HfNiSi2 (space group #31) by HISS+SOC => cell volume per atom 13.8 Å³ per atom
TaFe6Al (space group P4/mmm) by PET-OMat-S (machine-learned potential) => cell volume per atom 12.5 Å³ per atom
TiPt7 (space group #187) by PBEsol => cell volume per atom 15.0 Å³ per atom
GeSb3 (space group #166) by SCAN+rVV10 => cell volume per atom 27.0 Å³ per atom
TiNbV2N4 (space group #123) by GFN1-xTB (tight binding) => cell volume per atom 8.0 Å³ per atom
Ba2Ag2Te2Se (space group #12) by r2SCAN => cell volume per atom 34.1 Å³ per atom
Sr2ZrPdO6 (space group Fm-3m) by PET-OMat-S (machine-learned potential) => cell volume per atom 13.3 Å³ per atom
Ta3Co2Cu (space group P4/mmm) by EAM (force field) (remark: doubtful: it relaxed to a cell whose proportions differ from the given one's by over 8%) => cell volume per atom 14.0 Å³ per atom
MnMo5 (space group #65) by PET-OMat-S (machine-learned potential) (remark: not the ground state) => cell volume per atom 15.0 Å³ per atom
Fe5Sn2Si (space group Cmmm), +3% uniaxial strain along [010] by PET-OMat-S (machine-learned potential) (remark: not the ground state) => cell volume per atom 13.7 Å³ per atom
Ta2N2SO (space group #2) by MACE-MPA-0 (machine-learned potential) => cell volume per atom 12.6 Å³ per atom
A15 Mo3Al (space group Pm-3n), +1% uniaxial strain along [111] by SG4 => cell volume per atom 15.0 Å³ per atom